With r2SCAN, we obtain for HfMg (P4/nmm) an ab-plane ρ × λ of 17.18 10⁻¹⁶ Ω m² and a ρλ figure of merit for c-axis transport of 43.45 10⁻¹⁶ Ω m². Calculations on Cs2OsO2F4 (C2/m) with BEEF-vdW yield a formation energy per atom of -2.2 eV per atom. With PET-OMAD-S (machine-learned potential), we obtain for RbLi2SbBr6 (R-3) a formation energy per atom of -1.3 eV per atom. Calculations on HfZr2TiO8 (Pm) with r2SCAN yield a minimum first-shell coordination distance d_min of O of 1.799 angstrom and a maximum first-shell O–neighbour separation r_max of 2.172 angstrom. With MACE-MPA-0 (machine-learned potential), we obtain for Ba2Sr2P2O (I4/mmm) a formation energy per atom of -1.6 eV per atom. Calculations on ZrGa2Al (P4/mmm) with HSE06 yield a density of states N(E) averaged over approximately EF ± 0.2 eV of 0.414 states/eV per atom, a Voigt–Reuss–Hill shear modulus of 43.06 GPa, an isotropic Young's modulus in the Voigt–Reuss–Hill (VRH) scheme of 113.4 GPa, an elastic stiffness constant C11 of 145.4 GPa, an elastic stiffness constant C12 of 76.38 GPa and an elastic stiffness constant C13 of 77.81 GPa. With r2SCAN, we obtain for PtGe2 (Pnnm) (biaxial ε∥ = +2%, (001) plane) a density of states N(E) averaged over approximately EF ± 0.2 eV of 0.359 states/eV per atom and a mean in-plane normal stress in the tension-positive convention of 5.080 GPa. Calculations on Cs2RbK3At6 (Cm) with HSE06 yield an average volume per atom of 55 Å³ per atom. Calculations on MgTl2Se4 (R-3m) (on the lattice of MgIn2Se4) with rVV10 yield a lowest optical-branch frequency at the BZ center (negative for an imaginary mode) of 19.06 1/cm. Calculations on Ga2Al3P4As (Imm2) with GFN1-xTB (tight binding) (remark: without LO-TO splitting) yield a highest-frequency Γ mode without LO–TO splitting of 410 1/cm. Calculations on CaRu2Al3 (P4/mmm) with rev-vdW-DF2 yield an average volume per atom of 17 Å³ per atom. With HSE06+D3(BJ), we obtain for SOCl2 (P21/m) an average volume per atom of 25 Å³ per atom. Calculations on Cd3ZnTeS3 (Pmm2) with PBEsol (remark: doubtful) yield a harmonic mean of the directional hole effective masses of 0.224 m_e. With HSE06, we obtain for In2GaAlS4 (I-4) a computed minimum direct energy gap of 2.525 eV. With vdW-DF3-opt1, we obtain for C15 NaPt2 (Fd-3m) (remark: doubtful) a density of states N(E) averaged over approximately EF ± 0.2 eV of 0.403 states/eV per atom. Calculations on WNi2 (Immm) (biaxial ε∥ = -2%, (001) plane) with HSE06 yield a lowest optical-branch frequency at the BZ center (negative for an imaginary mode) of 154.3 1/cm. With r2SCAN, we obtain for InGa4P2As3 (R3m) (external pressure of 1 GPa) (remark: without LO-TO splitting) a highest-frequency Γ mode without LO–TO splitting of 380 1/cm. Calculations on gamma-TiAl (P4/mmm) (-3% uniaxial strain along [001]) with BEEF-vdW yield a density of states N(E) averaged over approximately EF ± 0.2 eV of 0.922 states/eV per atom, a mean carrier speed at the Fermi energy of 3.601 10⁵ m/s, a strain energy of 4.787 meV per atom and an axial stress under uniaxial loading (tensile positive) of -2.872 GPa. With r2SCAN, we obtain for CSi3 (Cmcm) an average volume per atom of 15 Å³ per atom. With LDA, we obtain for Ga6AsP3Sb2 (P1) (remark: doubtful: it includes the strain energy of another functional's geometry) a formation energy per atom of -0.3 eV per atom. Calculations on Ta3In (P4/mmm) with LDA (remark: doubtful: it includes the strain energy of another functional's geometry) yield a formation energy per atom of 0.0 eV per atom. With rev-vdW-DF2, we obtain for Ta2InAl (I-4m2) (fixed Zr2InAl cell) a density of states N(E) averaged over approximately EF ± 0.2 eV of 0.831 states/eV per atom and a mean carrier speed at the Fermi energy of 3.544 10⁵ m/s. With r2SCAN, we obtain for Ba2TiMnSe6 (P-3m1) (+1.5% biaxial strain in the (0001) plane) (remark: not the ground state; without LO-TO splitting) a highest-frequency Γ mode without LO–TO splitting of 301 1/cm. With HSE06+D3(BJ), we obtain for SnBiSe3 (R-3) a CBM effective mass of 0.09 m_e. Calculations on Al3InS6 (Cm) (biaxial ε∥ = +2%, (001) plane) with r2SCAN yield an average volume per atom of 26 Å³ per atom. Calculations on Mg5OSe4 (Immm) with PBEsol yield a CBM effective mass of 0.17 m_e. With HSE06, we obtain for CaMgLaAg (P4mm) (remark: without LO-TO splitting) a highest-frequency Γ mode without LO–TO splitting of 196 1/cm. Calculations on InAlPAs (R3m) (external pressure of 2 GPa) with r2SCAN yield a unit-cell parameter a of 4.060 angstrom, a length of lattice vector c of 19.85 angstrom, a ρ_calc of 4.355 g cm⁻³, a mean NN distance of 2.413 angstrom, a minimum first-shell coordination distance d_min of P of 2.338 angstrom and a maximum first-shell P–neighbour separation r_max of 2.511 angstrom. With r2SCAN, we obtain for AgAlS2 (P3m1) a lowest optical-branch frequency at the BZ center (negative for an imaginary mode) of 34.50 1/cm. Calculations on Co4AlInGaGe (Pmm2) with r2SCAN+rVV10 yield a net spin moment of 0.3 μ_B/atom. Calculations on K2S2O5 (P21/m) with PBEsol yield a formation energy per atom of -1.7 eV per atom. As measured, it has a formation enthalpy of -1517.5 kJ/mol, or -1.7475 eV/atom (K0_1 type, 298 K). Calculations on Tl4SbBi3 (P-43m) (on the lattice of In4SbBi3) with WC yield a density of states N(E) averaged over approximately EF ± 0.2 eV of 0.172 states/eV per atom.